Calculated properties

| compound | system | method | remark | result |
|---|---|---|---|---|
| HfO₂ in the polar orthorhombic Pca2_1 structure with Al replacing 3.12% and Sc replacing 3.12% of the cations, charge-balanced by vacancies on 1.56% of the O sites | unstressed, disorder represented by a single Hf₃₀AlScO₆₃ quasirandom cell | DFT (LDA) | - | mean static permittivity (at fixed strain) 20.9; static permittivity along the long axis a (at fixed strain) 18.7; static permittivity along b (at fixed strain) 22.9; static permittivity along the polar axis c (at fixed strain) 21.1 |
| perovskite BaZrO₃ with 1 Sc_Zr and 1 Nb_Zr substitutions in 8 formula units | lowest-energy configuration found, zero stress, SG C2/m, pseudocubic a ≤ b ≤ c, single-domain, 0 K, strain held fixed | DFT-PBEsol | the same calculation in r2SCAN+rVV10 missed its lab check | mean static permittivity 72.9; static permittivity along a 58.2; static permittivity along b 80.3; static permittivity along c 80.3 |
| BaTiO₃ (perovskite) with 2 K_Ba and 1 O-site vacancy per 8 f.u. | most stable configuration found, fully relaxed cell, monoclinic Cm, pseudocubic a ≤ b ≤ c, monodomain, constant strain, T = 0 K | DFT-PBEsol | the same calculation in r2SCAN+rVV10 missed its lab check; the cell is polar, so this may be a frozen ferroelectric's response | mean static permittivity 46.1; static permittivity along a 55.5; static permittivity along b 55.5; static permittivity along c 27.3 |
| carbon-doped polar orthorhombic HfO₂ (space group Pca2_1), C on 1.56% of anion sites, compensating V_O on 1.56% of O sites | Hf₃₂CO₆₂ periodic cell, no epitaxial constraint, relaxed lattice | DFT-HSE06 | - | mean static permittivity (at fixed strain) 22.0; static permittivity along the long axis a (at fixed strain) 18.5; static permittivity along b (at fixed strain) 23.9; static permittivity along the polar axis c (at fixed strain) 23.7 |
| perovskite SrHfO₃ with 1 substitutional W_Hf and 1 V_Sr in 8 formula units | lowest-energy config. found, stress = 0, SG P1, pseudocubic a ≤ b ≤ c, single domain, 0 K, const. strain | DFT (LDA) | the same calculation in r2SCAN+rVV10 missed its lab check; the cell is polar, so this may be a frozen ferroelectric's response | mean static permittivity 34.1; static permittivity along a 37.8; static permittivity along b 34.7; static permittivity along c 29.7 |
| P21/c monoclinic phase of HfO₂ with Ba dopants on 6.25% of cation sites and Nb co-dopants on 12.5% | unstressed, disorder represented by a single Hf₂₆Nb₄Ba₂O₆₄ quasirandom cell | DFT-HSE06 | - | mean static permittivity (at fixed strain) 21.2; lowest principal static permittivity (at fixed strain) 16.3; middle principal static permittivity (at fixed strain) 21.6; highest principal static permittivity (at fixed strain) 25.6 |
| TiO₂:Sc,Mo (rutile, 2 Sc_Ti + 1 Mo_Ti in 16 f.u.) | energetically preferred among the configurations studied, no residual stress, space group No. 8 (Cm), a ≤ b (ideal rutile host axes), monodomain at 0 K with strain held fixed | DFT-PBEsol | the same calculation in r2SCAN+rVV10 missed its lab check; the rutile cell can't hold a distortion that may lower it; a very soft mode makes the permittivity uncertain along one axis; functionals disagree over twofold along one direction; functionals give different space groups; the cell is polar, so this may be a frozen ferroelectric's response; undoped rutile TiO2 comes out much too soft | mean static permittivity 990; static permittivity along a 610; static permittivity along b 600; static permittivity along c 1750 |
| Y-doped tetragonal (P42/nmc) HfO₂ with Y on 12.5% of cation sites and compensating vacancies on 3.12% of O sites | ε_xx = ε_yy = -2% referred to the polar phase's (111) plane, this phase's own lowest-energy orientation, one SQS realization, Hf₂₈Y₄O₆₂ | DFT (LDA) | the same calculation in r2SCAN+rVV10 missed its lab check; the tetragonal cell is distorted, and is tetragonal only on average | mean static permittivity (at fixed strain) 36.8; static permittivity normal to the film (at fixed strain, with its fourfold axis at about 55° to the film's normal) 51.3; lowest principal static permittivity (at fixed strain) 24.4; middle principal static permittivity (at fixed strain) 28.2; highest principal static permittivity (at fixed strain) 57.7 |
| polar orthorhombic (Pca21) ZrO2 with Ca on 6.25% of the cation sites and compensating vacancies on 3.12% of the O sites | (001) film at +2% biaxial strain, one quasi-random Zr30Ca2O62 cell | r2SCAN+rVV10 | not checked against measurements; the polar phase is strongly distorted; linear only in small fields | mean static permittivity (at fixed strain) 51.2; static permittivity normal to the film (at fixed strain) 84.0; static permittivity along the long axis a (at fixed strain) 24.3; static permittivity along b (at fixed strain) 45.3; static permittivity along the polar axis c (at fixed strain) 84.0 |
| polar Pca2₁ phase of Hf₀.₅Zr₀.₅O₂ with 6.25 cat.% Li and compensating vacancies on 4.69% of O sites | unstressed, disorder represented by a single Hf₁₅Zr₁₅Li₂O₆₁ quasirandom cell | DFT-HSE06 | the polar phase is strongly distorted; linear only in small fields | mean static permittivity (at fixed strain) 26.6; static permittivity along the long axis a (at fixed strain) 20.1; static permittivity along b (at fixed strain) 24.9; static permittivity along the polar axis c (at fixed strain) 34.9 |
| Ga-doped tetragonal (P42/nmc) Hf₀.₂₅Zr₀.₇₅O₂ with Ga on 6.25% of cation sites and compensating vacancies on 1.56% of O sites | unstressed, disorder represented by a single Zr₂₃Hf₇Ga₂O₆₃ quasirandom cell | DFT-PBEsol | the same calculation in r2SCAN+rVV10 missed its lab check | mean static permittivity (at fixed strain) 49.6; lowest principal static permittivity (at fixed strain) 20.2; middle principal static permittivity (at fixed strain) 56.1; highest principal static permittivity (at fixed strain) 72.6 |
| P21/c Hf₀.₇₅Zr₀.₂₅O₂ with 3.12% of the cations replaced by Si | unstressed, disorder represented by a single Hf₂₃Zr₈SiO₆₄ quasirandom cell | DFT-PBEsol | - | mean static permittivity (at fixed strain) 18.9; lowest principal static permittivity (at fixed strain) 16.0; middle principal static permittivity (at fixed strain) 19.1; highest principal static permittivity (at fixed strain) 21.5 |
| tetragonal (P42/nmc) ZrO2 with Y on 6.25% of the cation sites and Mo on 3.12% of the cation sites | stress-free, one quasi-random Zr29Y2MoO64 cell | DFT-PBEsol | the same calculation in r2SCAN+rVV10 missed its lab check | mean static permittivity (at fixed strain) 39.6; lowest principal static permittivity (at fixed strain) 25.1; middle principal static permittivity (at fixed strain) 42.0; highest principal static permittivity (at fixed strain) 51.7 |
| rutile TiO2 with 2 Ga for Ti and 1 W for Ti in 16 formula units | lowest arrangement found, stress-free, space group Fmm2, the ideal rutile cell's axes a ≤ b, single domain at 0 K and fixed strain | DFT (LDA) | the same calculation in r2SCAN+rVV10 missed its lab check; functionals disagree over twofold along one direction; undoped rutile TiO2 comes out much too soft | mean static permittivity 172; static permittivity along a 154; static permittivity along b 154; static permittivity along c 207 |
| polar o-phase HfO₂ (Pca2_1) doped with Sr on 3.12% of cation sites, with 1.56% of the O sites vacant for charge compensation and a further 1.56% vacant uncompensated | unstressed, disorder represented by a single Hf₃₁SrO₆₂ quasirandom cell | r2SCAN+rVV10 | not checked against measurements | mean static permittivity (at fixed strain) 21.2; mean optical permittivity 4.83; static permittivity along the long axis a (at fixed strain) 18.9; static permittivity along b (at fixed strain) 22.4; static permittivity along the polar axis c (at fixed strain) 22.2 |
| polar orthorhombic (Pca21) HfO2 with La on 9.38% of the cation sites and V on 9.38% of the cation sites | stress-free, one quasi-random Hf26La3V3O64 cell | r2SCAN+rVV10 | the polar phase is strongly distorted | mean static permittivity (at fixed strain) 29.2; static permittivity along the long axis a (at fixed strain) 22.4; static permittivity along b (at fixed strain) 29.6; static permittivity along the polar axis c (at fixed strain) 35.6 |
| P21/c monoclinic phase of HfO₂ with Sc dopants on 3.12% of cation sites and P co-dopants on 3.12% | unstressed, disorder represented by a single Hf₃₀ScPO₆₄ quasirandom cell | r2SCAN+rVV10 | - | mean static permittivity (at fixed strain) 16.9; lowest principal static permittivity (at fixed strain) 14.5; middle principal static permittivity (at fixed strain) 17.3; highest principal static permittivity (at fixed strain) 18.9 |
| anatase TiO₂ co-doped with 1 La and 1 V on Ti sites per 16 formula units | lowest-energy config. found, stress = 0, SG P1, ideal anatase axes, a ≤ b, single domain, const. strain, T = 0 K | r2SCAN+rVV10 with PBEsol's Born charges and ε∞ | this method missed its lab check; the cell is polar, so this may be a frozen ferroelectric's response | mean static permittivity 43.2; static permittivity along a 54.6; static permittivity along b 43.9; static permittivity along c 30.9 |
| tetragonal (P42/nmc) Hf0.75Zr0.25O2 with Si on 6.25% of the cation sites | stress-free, one quasi-random Hf23Zr7Si2O64 cell | r2SCAN+rVV10 | this method missed its lab check; the tetragonal cell is distorted, and is tetragonal only on average; the cell is held, and may deform if free | mean static permittivity (at fixed strain) 40.3; lowest principal static permittivity (at fixed strain) 19.4; middle principal static permittivity (at fixed strain) 41.3; highest principal static permittivity (at fixed strain) 60.3 |
| tetragonal ZrO₂:Zn,Mo (P42/nmc, 6.25% Zn and 6.25% Mo relative to all cations) | unstressed, disorder represented by a single Zr₂₈Zn₂Mo₂O₆₄ quasirandom cell | DFT (LDA) | the same calculation in r2SCAN+rVV10 missed its lab check; the tetragonal cell is distorted, and is tetragonal only on average; the cell is held, and may deform if free | mean static permittivity (at fixed strain) 38.8; lowest principal static permittivity (at fixed strain) 22.4; middle principal static permittivity (at fixed strain) 39.8; highest principal static permittivity (at fixed strain) 54.3 |
| rutile TiO₂ with 1 Ti replaced by C in a supercell of 16 formula units | stress-free, space group Cm, the ideal rutile cell's axes a ≤ b, single domain at 0 K and fixed strain | r2SCAN+rVV10 with PBEsol's Born charges and ε∞ | this method missed its lab check; functionals disagree over twofold along one direction; the cell is polar, so this may be a frozen ferroelectric's response; undoped rutile TiO2 comes out much too soft | mean static permittivity 158; static permittivity along a 132; static permittivity along b 130; static permittivity along c 211 |